Simulation summary

* monoclinic AgHfGe₂O₇ in C2: r2SCAN shifted to the HSE06 gap computed absorption threshold measured from the band-gap energy 0.14 eV, direct absorption onset at α = 10 μm⁻¹ 2.21 eV, direct absorption coefficient at 589 nm 0.00 per μm, photovoltaic efficiency limit of a 0.5 μm film from direct optical transitions 16.8 %
* Na2Mn(SO4)2·4H2O in P21/c: r2SCAN+U μ_Mn 4.29 μ_B
* rhombohedral Zr₃VS₈ in R3̄m: r2SCAN+rVV10 single-crystal elastic constant C11 135 GPa, single-crystal elastic constant C12 29.5 GPa, single-crystal elastic constant C13 10.5 GPa, single-crystal elastic constant C33 34.6 GPa, single-crystal elastic constant C44 4.0 GPa, single-crystal elastic constant C14 1.0 GPa
* monoclinic CsAcCoO₄ in P2₁/m: r2SCAN+U computed energy gap 1.9 eV